Computed values

When Sc6Cu5In [Cmmm] is calculated with r2SCAN meta-GGA, the plasma frequency is 3.88 eV, the rms Fermi velocity is 4.10 ×10⁵ m/s, the resistivity times mean free path is 14.2 ×10⁻¹⁶ Ω m², the lowest plasma frequency is 3.61 eV, the highest plasma frequency is 4.02 eV and the resistivity times mean free path along best axis is 13.2 ×10⁻¹⁶ Ω m².